Q: What does r²SCAN give for Cd₂MgTe₃ (Cc, monoclinic)?
A: The volume is 34.7 Å³ per atom.